Crystal; System; Method; Shortest bond from adsorbate N to surface Rh [Å]
HNMe2 adsorbed on bare Rh(111); coverage 1.01 per nm², intact; vdW-DF2; 2.27